[r2SCAN] SrAs2Se4 [P1, No. 1]: directional harmonic mean hole mass ⟨1/m_h*⟩⁻¹ = 1.037 m_0, G_Hill = 8.35 GPa, Young's modulus (Voigt–Reuss–Hill average) = 21.90 GPa, Poisson's ratio (Voigt–Reuss–Hill average) = 0.311, speed of sound (longitudinal, polycrystalline) = 2.628 km s⁻¹, v_t (polycrystal) = 1.376 km s⁻¹
[r2SCAN+D3(BJ)] ZrHf2Se5S [Cm]: directional harmonic mean hole mass ⟨1/m_h*⟩⁻¹ = 0.591 m_0, G_Hill = 24.52 GPa, Young's modulus (Voigt–Reuss–Hill average) = 59.63 GPa, energy of mixing ΔE_mix (reference states: ZrHf2Se6 and ZrHf2S6, both in space group P-31m) = 1.233 meV per atom, Poisson's ratio (Voigt–Reuss–Hill average) = 0.216
[r2SCAN] RbKAg2Te2 [P-3m1]: directional harmonic mean hole mass ⟨1/m_h*⟩⁻¹ = 0.184 m_0
[HSE06] KBaHgSb [F-43m]: directional harmonic mean hole mass ⟨1/m_h*⟩⁻¹ = 0.390 m_0
[TM] ordered Cu2GeSe0.5S2.5 [P1, No. 1] (remark: doubtful: the gap is so narrow that the bands may be inverted): directional harmonic mean hole mass ⟨1/m_h*⟩⁻¹ = 0.418 m_0
[HSE06] α-PbO2-type GeO2 [Pbcn]: directional harmonic mean hole mass ⟨1/m_h*⟩⁻¹ = 0.975 m_0, G_Hill = 149.6 GPa, Young's modulus (Voigt–Reuss–Hill average) = 378.2 GPa, Poisson's ratio (Voigt–Reuss–Hill average) = 0.264, speed of sound (longitudinal, polycrystalline) = 8.555 km s⁻¹, v_t (polycrystal) = 4.845 km s⁻¹; vs experimental value: GeO2 (amorphous): Young's modulus = 43.1 GPa, Poisson's ratio = 0.192, longitudinal speed of sound = 3.61 km/s (290 K); GeO2 (rutile structure, P42/mnm): shear modulus = 150.8 GPa (298 K, isotropic average); GeO2 (rutile, P42/mnm): transverse speed of sound = 4.902 km/s (293 K, Hill average of single-crystal elastic constants, ultrasonic pulse)
[BEEF-vdW] KNa2VSe4 [I-42m]: directional harmonic mean hole mass ⟨1/m_h*⟩⁻¹ = 1.101 m_0
[PBEsol] CoAsTe [P213] (remark: doubtful): directional harmonic mean hole mass ⟨1/m_h*⟩⁻¹ = 0.337 m_0